cubic perovskite RbTaO3 / DFT (r2SCAN) / theoretical bandgap: 2.49 eV